Computed values

When AsS2 (C2/m, #12) is calculated with LDA, the calculated bandgap energy is 0.69 eV. When Mg2CdZnO4 (magnesium cadmium zinc oxide) (P3m1, #156) is calculated with HSE06, the calculated bandgap energy is 2.45 eV. When Nb4SiC2P (P-6m2, #187) is calculated with HSE06, the calculated bandgap energy is 0.00 eV. When Mg2BeZnS4 (magnesium beryllium zinc sulfide) (R3m, #160) (cell parameters taken from Mg2BeCdS4) is calculated with r²SCAN0, the calculated bandgap energy is 4.80 eV. We ran BEEF-vdW on Nb2IrPt5 (I4/mmm) (-3% uniaxial strain along [100]) and found that its calculated bandgap energy is 0.00 eV. We ran HSE06 on SrAl2S2Se2 (Cccm, #66) and found that its calculated bandgap energy is 4.36 eV. We ran mBEEF on Rh2CdGa3 intermetallic (Fmmm, #69) and found that its calculated bandgap energy is 0.00 eV. When Y2TaVO8 (yttrium tantalum vanadium oxide) (I-4m2, #119) is calculated with OFR2, the calculated bandgap energy is 3.47 eV. When MgZnO2 (magnesium zinc oxide) (C2/m, #12) (at 10 gigapascals) is calculated with HSEsol, the calculated bandgap energy is 4.29 eV. In the lab, Mg0.5Zn0.5O (alloy) shows a band gap of 4.5 eV (film). When Ba2SrAs2 (barium strontium arsenide) (P-3m1, #164) (-1.5% biaxial strain parallel to (0001)) is calculated with LDA, the calculated bandgap energy is 0.31 eV. We ran HSE06 on YGaCO (R-3m, #166) and found that its calculated bandgap energy is 1.58 eV. We ran HSE06+D3(BJ) on Mo2W2Se7S (Cm, #8) (-1.5% [001] uniaxial strain, lateral dimensions fixed) and found that its calculated bandgap energy is 1.38 eV. We ran optB88-vdW on LiPF6 (Fm-3m, #225) and found that its calculated bandgap energy is 7.06 eV. When TaFeIrAl intermetallic (F-43m, #216) is calculated with HSE06, the calculated bandgap energy is 0.00 eV. We ran HISS on NbMo2 intermetallic (P4/mmm, #123) and found that its calculated bandgap energy is 0.00 eV. We ran HSEsol on In2Ga5Sb4As3 (Cm, #8) and found that its calculated bandgap energy is 0.57 eV.